First-principles data

At the PBE level, beta-quartz germanium dioxide (remark: doubtful) shows an orientationally averaged effective hole mass (harmonic average) of 3.158 mₑ. According to PBEsol, Mg$_{2}$HfZrO$_{6}$ (space group P4/mmm) (remark: doubtful) has an orientationally averaged effective hole mass (harmonic average) of 1.745 mₑ.